Computed values

Crystal & Symmetry & System & Theory & Remark & Calculated E$_g$ [eV] & experiment \\
\hline
Cs$_2$CaCd$_2$Te$_4$ & No. 12 & - & GW (G0W0@r2SCAN) & - & 2.8 & - \\
Ta$_2$W$_4$Ru & No. 166 & - & optB88-vdW & - & 0.0 & - \\
ordered Mg$_{0.5}$Zn$_{0.5}$Te & No. 26 & -2.4% biaxial strain in the (100) plane & DFT (r2SCAN) & - & 2.1 & - \\
Ba$_4$Cd$_4$SiGe$_3$ & No. 107 & - & HISS+SOC & - & 0.0 & - \\
Mg$_3$Nb$_2$O$_8$ & No. 12 & -4.5% uniaxial strain along [001] & hybrid DFT (HSE06) & - & 6.1 & - \\
CsYTe$_2$ & No. 194 & on the lattice of CsLaTe2 & DD-r2SCANH & - & 2.8 & - \\
Ta$_2$VC & No. 194 & on the lattice of Ta2AlC & PBEsol+DMFT & - & 0.0 & - \\
Ag$_2$H$_6$N$_2$IBr & No. 6 & - & DFT (r2SCAN) & - & 2.6 & - \\
Cu$_3$BiSe$_4$ & No. 215 & - & hybrid DFT (HSE06) & - & 0.0 & - \\
CsPbIrH$_6$ & No. 156 & - & DD-r2SCANH & - & 3.6 & - \\
LiNa$_2$BN$_2$ & No. 139 & - & hybrid DFT (HSE06) & - & 2.2 & - \\
potassium tantalate & No. 65 & - & hybrid DFT (HSE06) & - & 3.6 & KTaO3 (cubic perovskite, Pm-3m): band gap = 3.62 eV (286 K, second of two analyses of same data, Faraday effect) \\
TaW$_2$Ru & No. 216 & - & LAK & - & 0.0 & - \\
2H-AuAlO2 & P63/mmc & on the lattice of InAlO2 & hybrid DFT (HSE06) & - & 1.2 & - \\
Y$_2$PtPdP$_2$ & No. 187 & - & LDA (VWN) & - & 0.0 & - \\
Ca4N2ClI & P-6m2 & -3% uniaxial strain along [11-20], other dimensions held & evGW@r2SCAN & - & 4.2 & - \\
La$_7$Al & No. 225 & - & WC & - & 0.0 & - \\
V$_3$Ta$_2$MoC$_6$ & No. 99 & - & HSE12 & - & 0.0 & - \\
Rb$_2$CdF$_6$ & No. 225 & - & WC & doubtful: a missing or small moment may come from starting with too little spin, or none & 0.0 & - \\
HgZn2Se3 & Imm2 & - & CAM-B3LYP & - & 3.8 & - \\
BaAlAgGe$_2$ & No. 119 & - & HISS+SOC & - & 0.0 & - \\
GaInAsSb & No. 156 & - & rVV10 & - & 0.0 & - \\
Zn$_2$Sn$_2$Se$_3$Te & No. 8 & - & evGW@r2SCAN & - & 0.7 & - \\
RbCa$_2$Cl$_5$ & No. 71 & at 3 GPa & DFT (r2SCAN) & - & 5.1 & - \\
BaIn$_2$Ga$_2$ & No. 139 & +3.6% biaxial strain in the (110) plane, other dimensions held & r2SCAN+D3(BJ) & - & 0.0 & - \\
Rb$_2$KTcO$_4$ & No. 82 & at 10 GPa & r2SCAN0 & - & 3.4 & - \\
Ca$_3$AlN$_3$ & No. 123 & - & hybrid DFT (HSE06) & - & 0.0 & - \\
Rb$_3$NaAuICl$_2$ & No. 6 & +1.5% shear strain between [100] and [010] & PBEsol+D3 & - & 2.9 & - \\
Ta3NbCo4Ge4 & P-43m & - & HSE12 & - & 2.0 & - \\
Sc$_3$In$_2$Al$_2$N$_7$ & No. 166 & +2% biaxial strain in the (0001) plane, other dimensions held & DFT (r2SCAN) & - & 1.1 & - \\
bismuth selenide & No. 167 & on the lattice of Bi2S3 & PBEsol+D3(BJ) & - & 0.3 & unstrained Bi2Se3 (tetradymite, R-3m): band gap = 0.27 eV (298 K) \\
La2InCuSi2 & P-6m2 & - & hybrid DFT (HSE06) & - & 0.0 & - \\